Computed values

Formula; Space group; System; Method; Remark; Result
tetragonal BaO2; I4/mmm; (001) surface, 6.9 Å film; PW91; -; computed VBM–CBM gap 2.62 eV
Ti2AlC MAX phase; P6_3/mmc, #194; -; PBE; -; density of electronic states g(E) within roughly 0.2 eV on either side of the Fermi level 0.346 states/eV per atom
tetragonal HfTi2N3; I4/mmm, #139; -; PBEsol; -; min. optical phonon freq. at Γ (imag. as negative) 162.7 cm^-1
trigonal TiW2(0001) slab; P-3m1, #164; d_slab = 11.0 Å; LDA; -; vacuum work function 3.83 eV
rhombohedral GaAlS3; R3c, #161; V_S⁰ center, relative to the pure elements, supercell of 40 atoms; r²SCAN+D3(BJ)-ATM; doubtful: it includes the strain energy of another functional's geometry; formation enthalpy 2.96 eV
hexagonal Mn2P(10-10) slab; P-62m, #189; d_slab = 20.8 Å; PET-OMat-S (machine-learned potential); -; surface formation energy 1.96 J m-2
Ba2PbHfO6; Fm-3m; Sb substituting for Pb, 1 in 4; SCAN; -; "computed largest spacing between adjacent energy levels near the Fermi level 2.337 eV; computed energy gap between occupied and unoccupied states 0.000 eV"
trigonal Ge3C; P3m1, #156; -; PBE+D3(BJ); doubtful; density of electronic states g(E) within roughly 0.4 eV on either side of the Fermi level 0.154 states/eV per atom
Ga3AsSb2; Imm2; (010) surface, 12.9 Å film; LDA; -; conduction band minimum below the vacuum level 4.36 eV
monoclinic ordered YTa0.5Nb0.5O4; P2, #3; -; PBE; -; directionally averaged hole effective mass (harmonic mean) 1.876 mₑ
SnSi5; P21/m; -; mBJ; -; CBM effective mass 0.30 mₑ
LiAlS2; R3m; -; PET-OMAD-S (machine-learned potential); -; volume 19.4 Å³/atom
monoclinic HfSnS4; P2/m, #10; ultrathin sheet, 2 layers thick; r²SCAN+rVV10; -; conduction band minimum below the vacuum level 6.30 eV
monoclinic ordered TiGe0.5Si1.5(001) slab; P2/c, #13; d_slab = 8.6 Å; PBEsol; -; surface formation energy 2.01 J m-2
orthorhombic MgSn2O4; Imma, #74; V_Mg⁰ center, relative to the pure elements, supercell of 28 atoms; PBEsol; doubtful: it includes the strain energy of another functional's geometry; formation enthalpy 3.94 eV
trigonal FeCo2(0001) slab; P-3m1, #164; d_slab = 6.2 Å; PET-OMat-S (machine-learned potential); -; surface formation energy 2.14 J m-2
rhombohedral VGe2Sb(11-20) slab; R3m, #160; d_slab = 5.4 Å; PBE; doubtful: it includes the strain energy of another functional's geometry; surface formation energy 0.48 J m-2
monoclinic Li2MnFeV2O8; C2/m, #12; -; PBEsol; -; formation energy from the elements -2.06 eV/atom
rhombohedral ScAlO3; R32, #155; Ge_Al center, on 1 of 8 sublattice sites; r2SCAN; -; "total magnetization of the cell 0.999 μ_B; maximum atom-resolved spin moment 0.325 μ_B"
hexagonal Sc3NSe3; P-62m, #189; V_N⁰ center, supercell of 28 atoms; PBE+D3(BJ); -; density of electronic states g(E) within roughly 0.4 eV on either side of the Fermi level 0.352 states/eV per atom
beta-V2N; P-31m; neutral B interstitial, 27-atom cell; PBEsol; -; density of electronic states g(E) within roughly 0.4 eV on either side of the Fermi level 0.634 states/eV per atom
tetragonal Si3C; P-4m2, #115; V_C⁰ center, biaxial ε∥ = +1.2% on (001), 32 atoms/cell; AM05; -; density of electronic states g(E) within roughly 0.4 eV on either side of the Fermi level 0.190 states/eV per atom
hexagonal ordered Si0.5Ge0.5O2; P6_3mc, #186; -; SevenNet-0 (machine-learned potential); doubtful: the cell and its end members may not have kept one structure; energy of mixing ΔE_mix (reference states: SiO2 and GeO2, both in space group P63/mmc) 2.124 meV per atom
HfZrTiN3; P3m1; neutral Hf vacancy, 24-atom cell; PBE; -; "mean outward NN displacement Δr around the defect 0.096 Å; maximum displacement of a host atom from its unrelaxed position 0.125 Å"
monoclinic Ag3Cu3Sn2; Pm, #6; V_Ag⁰ center (site 2 of 3), relative to the pure elements, supercell of 32 atoms; PBE; doubtful: it includes the strain energy of another functional's geometry; formation enthalpy -0.11 eV
monoclinic AgAl(100) slab; P2/m, #10; d_slab = 3.7 Å; PBEsol+D3(BJ); doubtful: it includes the strain energy of another functional's geometry; surface formation energy 1.56 J m-2
TaNb4N5; P-6m2; W substituting for Ta, 1 in 4; optB88-vdW; -; density of electronic states g(E) within roughly 0.4 eV on either side of the Fermi level 0.099 states/eV per atom
monoclinic ordered Ge0.5Sn0.5O2; P2_1/c, #14; -; PBE; -; K0 181 GPa
BN; -; C substituting for N in a sheet, 1 in 16; PBEsol; -; "computed largest spacing between adjacent energy levels near the Fermi level 3.494 eV; computed energy gap between occupied and unoccupied states 0.605 eV"
monoclinic SnPtS4; P2/m, #10; -; HSE06@PBE; -; computed lowest direct bandgap 1.685 eV
monoclinic ordered Ge0.2Si0.8; Cm, #8; P_Si center (site 6 of 8), on 1 of 24 sublattice sites; r2SCAN; -; "b 3.870 Å; c 9.463 Å; mean distance between the dopant and its 4 nearest neighbours 2.358 Å; volumetric strain based on volume per atom -0.781 %"
rhombohedral In2NAs(11-20) slab; R3m, #160; d_slab = 3.9 Å; r2SCAN; doubtful: it includes the strain energy of another functional's geometry; surface formation energy 0.37 J m-2